## gas-phase dissociative ionization e⁻ + SiMe3Et → SiMe3 + C2H5⁺ + 2 e⁻
r2SCAN-D4//ωB97X-D3(BJ) results
remark: not checked against measurements
thermochemical reaction threshold ΔE(0 K): 11.69 eV

## gas-phase ion-pair formation e⁻ + ZnCl(OtBu) → Zn(OtBu)⁺ + Cl⁻ + e⁻
PBE0-D3(BJ)//ωB97X-D3(BJ) results
remark: not checked against measurements
thermochemical reaction threshold ΔE(0 K): 8.89 eV

## gas-phase ion-pair formation e⁻ + Mo(iPr)Cl5 → Mo(iPr)Cl4⁺ (rearranged) + Cl⁻ + e⁻
PBE0-D3(BJ)//ωB97X-D3(BJ) results
remark: not checked against measurements
thermochemical reaction threshold ΔE(0 K): 5.45 eV

## the gas-phase dissociative electron attachment e⁻ + CuCp(CO) → CuCp⁻ + CO
ωB97M-V//ωB97X-D3(BJ) results
remark: not checked against measurements; a structure keeps a stray imaginary mode
thermochemical reaction threshold ΔE(0 K): 1.04 eV

## the gas-phase dissociative ionization e⁻ + TaCl4(dmae) → TaCl3(dmae) + Cl⁺ + 2 e⁻, dmae: 2-dimethylaminoethoxo
PBE0-D3(BJ)//ωB97X-D3(BJ) results
remark: not checked against measurements
thermochemical reaction threshold ΔE(0 K): 16.89 eV

## H⁻ + CI2⁺ ion-pair channel of gas-phase CHI2 under electron impact
PBE0-D3(BJ)//ωB97X-D3(BJ) results
remark: not checked against measurements
thermochemical reaction threshold ΔE(0 K): 11.37 eV

## dissociative ionization of gaseous IrOF2 into IrOF + F⁺ + 2 e⁻ by electron impact
B2GP-PLYP-D3(BJ)//ωB97X-D3(BJ) results
remark: not checked against measurements
thermochemical reaction threshold ΔE(0 K): 20.45 eV

## gas-phase dissociative ionization e⁻ + Si(vinyl)F2 → Si(vinyl)F + F⁺ + 2 e⁻
CCSD(T)//ωB97X-D3(BJ) results
remark: not checked against measurements
thermochemical reaction threshold ΔE(0 K): 22.35 eV

## SbCl2 + F⁻ channel of DEA to gaseous SbFCl2
B2GP-PLYP-D3(BJ)//ωB97X-D3(BJ) results
remark: not checked against measurements
thermochemical reaction threshold ΔE(0 K): 1.24 eV

## gas-phase dissociative electron attachment e⁻ + MoCp2Me2 → MoCpMe2⁻ + Cp
PBE0-D3(BJ)//ωB97X-D3(BJ) results
remark: not checked against measurements; a ground state's spin is unsure
thermochemical reaction threshold ΔE(0 K): 2.86 eV

## dissociative electron attachment to gas-phase GeH(CF3) producing GeH⁻ and CF3
B2GP-PLYP-D3(BJ)//ωB97X-D3(BJ) results
remark: not checked against measurements
thermochemical reaction threshold ΔE(0 K): 1.57 eV

## gas-phase dissociative ionization e⁻ + Ta(iPr)Cl4 → Ta(iPr)Cl3 + Cl⁺ + 2 e⁻
ωB97M-V//ωB97X-D3(BJ) results
remark: not checked against measurements
thermochemical reaction threshold ΔE(0 K): 16.75 eV

## gas-phase dissociative electron attachment e⁻ + MgCl(OiPr) → Mg(OiPr)⁻ + Cl
PBE0-D3(BJ)//ωB97X-D3(BJ) results
remark: not checked against measurements
thermochemical reaction threshold ΔE(0 K): 3.45 eV

## gas-phase reaction e + W(PF3) → W⁺ + PF3 + 2e
ωB97M-V//ωB97X-D3(BJ) results
remark: not checked against measurements; a ground state's spin is unsure
thermochemical reaction threshold ΔE(0 K): 8.36 eV

## gas-phase dissociative electron attachment e⁻ + MoPhCl5 → MoPhCl4 + Cl⁻
r2SCAN-D4//ωB97X-D3(BJ) results
remark: not checked against measurements
thermochemical reaction threshold ΔE(0 K): -2.13 eV

## the gas-phase dissociative ionization e⁻ + MoBr(CO)2 → Mo(CO)2 + Br⁺ + 2 e⁻
CCSD(T)//ωB97X-D3(BJ) results
remark: not checked against measurements; a ground state's spin is unsure
thermochemical reaction threshold ΔE(0 K): 15.40 eV